| formula | symmetry | theory | spectral reflectance R(λ) at 450 nm [%] | spectral reflectance R(λ) at 550 nm [%] | spectral reflectance R(λ) at 633 nm [%] | spectral reflectance R(λ) at 650 nm [%] |
|---|---|---|---|---|---|---|
| ordered SrRuGe0.5Si0.5 | No. 99 | DFT-r2SCAN | 35 | 36 | 38 | 37 |